formula, space group, case, method, remark, result
zirconium tantalum carbide (Zr4TaC5), I4/mmm, "(110) facet, thickness t = 9.2 Å", PBEsol, -, surface energy σ 1.74 J/m²
Ag-Al compound AgAl, Pmmn, "neutral V_{Ag}, -1.2% biaxial (010) strain, 32-atom supercell, Ag-rich conditions", r2SCAN, doubtful: it includes the strain energy of another functional's geometry, formation enthalpy 0.81 eV
Hf2Ta3Nb3C8, P1, "neutral C vacancy (site 5 of 8), 32-atom cell, from the pure elements", r2SCAN, -, formation enthalpy 1.22 eV
L12-ordered Au3Cu, -, "neutral V_{Cu}, Au-rich case, periodic cell with 32 atoms", PBEsol, -, formation enthalpy 0.34 eV
NiAs-type chromium(II) telluride, -, "(10-10) facet, thickness t = 14.0 Å", revPBE, -, net magnetization 1.87 μB per atom
WRuO4, Cmmm, "(100) surface, 10.1 Å film", PBEsol, -, workfunction 5.59 eV
chalcopyrite MgSnAs2, -, "(110) facet, thickness t = 8.7 Å", LDA, doubtful: it includes the strain energy of another functional's geometry, surface energy σ 0.71 J/m²
Ag-Cu-Ni-Sn compound AgCuNiSn, F-43m, -, PBEsol, -, incompressibility 140 GPa
titanium molybdenum cobalt silicide (TiMoCo2Si2), Pmn21, -, SevenNet-0 (machine-learned potential), -, VRH shear modulus G 53.33 GPa; E_VRH 147.8 GPa; Hill-averaged Poisson ratio 0.385; polycrystalline longitudinal sound velocity 6.462 km/s; aggregate shear-wave velocity VS 2.791 km/s; ΘD (elastic) 400.8 K
hafnium zirconium titanium oxide (HfZrTi2O8), P2, -, r2SCAN, doubtful: it includes the strain energy of another functional's geometry, enthalpy of formation -3.56 eV/atom
ZnSiCS, -, "(11-20)-oriented slab, thickness ≈ 8 Å, indices referred to the ordered cell, Te substituted for the outermost S", PBEsol, -, computed min. direct gap 0.627 eV
strontium calcium telluride (SrCaTe2), P4/mmm, "(110) facet, thickness t = 16.2 Å", PBEsol+D3(BJ), -, E_vac − E_CBM 2.59 eV